Simulation summary

Task: estimate the a mean-field microkinetic model on r2SCAN+rVV10//rev-vdW-DF2 (worse than guessing on published processes) result for thermal ALD of Ru on Ru(0001) using sequential pulses of Ru(acac)3, O3 and H2 (doses: 10 Pa for 2 s then 100 Pa for 10 s then 100 Pa for 10 s, with 5 s purges, acac: acetylacetonate) (remark: this model missed its lab check; the model has no sink for the precursor's carbon, so any that stays limits growth; no sign that the precursor is stable).
Answer: highest temperature of the ALD window (scanned from 50 to 400 °C) 400 °C